When bis(ethylcyclopentadienyl)ruthenium adsorbed on a full inhibitor layer of pyrrole (bound by pyrrole → C4H4N* + ½ H2; 3.9 per nm²), less one molecule per cell, on bare TiN(100) (1.78 nm² cell, gas at 10 Pa) is calculated with transition-state theory on r²SCAN+rVV10 (remark: not checked against measurements; the adsorbed precursor has a lower state, perhaps behind a barrier; the inhibitors move aside, over an unknown barrier; with estimated vibrations), the log10 of the equilibrium fractional coverage by the intact molecule, ignoring reactions (250 °C) is -4.3.

When AlHMe2 adsorbed on α-quartz SiO2(0001) with 9.7 geminal silanols per nm² (coverage 0.70 × 10¹⁴ cm⁻², molecular state) is calculated with ωB97M-V//r²SCAN+rVV10 (remark: the same calculation in r2SCAN+rVV10 missed its lab check; counts from the monomer, though the vapour can be largely dimers), the adsorption energy (negative if bound) is -1.11 eV.

We ran ωB97M-V//ωB97X-D3(BJ) on the gas-phase dissociation GaH2(OSiMe3)⁺ → GaH2⁺ + OSiMe3 (remark: not checked against measurements) and found that its dissociation energy at 0 K is 2.76 eV.

We ran RPBE//rev-vdW-DF2 on CH2C(N)NH adsorbed on Ni/Si-terminated NiSi(111) (remark: the same calculation in rev-vdW-DF2 missed its lab check) and found that its formation energy (against CH4(g), NH3(g) and H2(g)) is 2.88 eV.

We ran ωB97M-V//PBE0-D3(BJ) on the gas-phase reaction MgCl(OiPr) → MgCl + OiPr (remark: not checked against measurements) and found that its bond dissociation enthalpy at 298 K is 399.5 kJ/mol, its Gibbs energy of reaction at 298 K and 1 bar is 354 kJ/mol, its Gibbs energy of reaction at 500 K and 1 bar is 321 kJ/mol and its Gibbs energy of reaction at 700 K and 1 bar is 288 kJ/mol.

When the band of the Si-F stretch of F bonded to Si (mixed with the Si-N stretch of NH bonded to two Si; motion of the slab's own bonds; the higher in wavenumber of 2 such; 2 modes per cell) on amorphous Si3N4 with 4.3 F and 4.3 NH per nm² (1.2 nm² cell) is calculated with r²SCAN+rVV10 (remark: one small patch, and a learned potential made the glass), the mean length of the stretching bonds is 1.586 Å, the Cartesian force constant between the bond's two atoms (along the bond) is 30.7 eV/Å² and the share of the named motion in the band is 54 %.

We ran DFT (PBEsol) on Ca/Hf co-substituted wurtzite GaN with cation-site fractions of 16.7% Ca and 16.7% Hf ((0001) film, equibiaxial strain 0%, one SQS realization, cell contents Ga32Ca8Hf8N48) (remark: not checked against measurements) and found that its lattice constant a is 3.349 Å and its lattice constant c is 5.290 Å.

We ran r²SCAN+rVV10 on hexagonal wurtzite AlN (monodomain (0001) layer at a biaxial strain of -1%) (remark: not checked against measurements) and found that its piezoelectric constant d33,f of a clamped film (along its normal) is 3.23 pm/V.